Calculated properties

non-crystalline InGaZnO₄, In atom (bonded to 5 O; 3.47 Å from the defect) at interstitial H (charge -1; as H on metal; nearest metals Zn at 1.6 Å, Zn at 1.7 Å, Zn at 3.0 Å, Ga at 3.1 Å and Zn at 3.2 Å) by LAK on r²SCAN geometries (remark: such values missed their lab check, which had only other elements; a learned potential made the glass; usually not the lowest form at this charge) → quadrupole coupling constant C_Q of ¹¹⁵In 267 MHz